DFT results

1. ScPtCu [I4mm], (100) surface, 5.0 Å film: WC γ_surf 2.20 J/m²
2. SrPd2Si2 [I4/mmm], (100) surface, 10.7 Å film: HSE06 (remark: doubtful: it includes the strain energy of another functional's geometry) γ_surf 1.03 J/m²
3. Zr2Ru3PdSi3 [Amm2], (110) surface, 5.3 Å film: PBEsol γ_surf 2.30 J/m²
4. Ga6 Y1 (101) [P4/nbm], thickness t = 4.6 Å: PBEsol γ_surf 1.01 J/m²
5. Pt4 Ru1 W5 (101) [P4/mmm], thickness t = 10.8 Å: PET-OMAD-S (machine-learned potential) γ_surf 3.05 J/m²
6. Li2 N5 Ta3 (110) [C2/m], thickness t = 7.7 Å: r2SCAN γ_surf 1.45 J/m²
7. LaNbO4 [P2/c], (010) surface, 11.3 Å film: HSEsol+SOC (remark: doubtful: it includes the strain energy of another functional's geometry) γ_surf 1.18 J/m²
8. strontium orthosilicate (Sr2SiO4) [Fddd], (001) facet, thickness t = 16.1 Å: PBEsol+D3(BJ) (remark: doubtful: it includes the strain energy of another functional's geometry) γ_surf 1.01 J/m²
9. Al3 Co1 Ta2 (10-10) [P6_3/mmc], thickness t = 4.4 Å: HSE06 (remark: doubtful: it includes the strain energy of another functional's geometry) γ_surf 2.16 J/m²
10. Al5 As6 In1 (100) [C2], thickness t = 12.2 Å: HSEsol (remark: doubtful: it includes the strain energy of another functional's geometry) γ_surf 0.88 J/m²
11. Mg1 Pb1 Se2 (11-20) [R3m], thickness t = 8.0 Å: PBEsol γ_surf 0.41 J/m²
12. Cl6 Na1 Tl2 Y1 (11-20) [R-3], thickness t = 11.3 Å: TM (remark: doubtful: it includes the strain energy of another functional's geometry) γ_surf 0.33 J/m²